First-principles data

Pb4Sn4Te5Se3 (No. 8) / SOGGA11 (remark: doubtful) / directionally averaged hole effective mass (harmonic mean) 0.226 m₀
ZrIr7 (Fm-3m), neutral Ir vacancy (next to 12 Ir), 32-atom cell, Ir-rich / GGA-PBEsol (remark: doubtful) / formation energy E_f 2.8 eV